DFT results

| crystal | method | remark | result |
|---|---|---|---|
| single Ru adatom on the Cu(100) surface alloy with 25 at.% Mn in the outermost layer | PBEsol | not checked against measurements; functionals disagree on its spin; the added element's arrangement is assumed | hopping diffusion barrier E<sub>hop</sub> along the lowest-barrier direction 1.134 eV; exchange diffusion barrier with a surface atom 0.852 eV |
| lone tungsten atom on ruthenium (0001) carrying 25% of a monolayer of chlorine | PBEsol | not checked against measurements; the adatom is metastable, as it's lower once it enters or rearranges the surface; it has partly or wholly broken a bond of the surface; the added element's arrangement is assumed | hopping diffusion barrier E<sub>hop</sub> along the lowest-barrier direction 1.034 eV |